LAK on r2SCAN geometries predicts that an O atom (bonded to 1 In, 1 Ga and 1 Zn at 1.84 to 2.08 Å) in amorphous InGaZnO4 generated with a cooling rate of 270 K/ps (defect-free quenched configuration #6) (remark: such values missed their lab check; a learned potential made the glass) has a ¹⁷O quadrupole coupling constant (C_Q) of 4.10 MHz.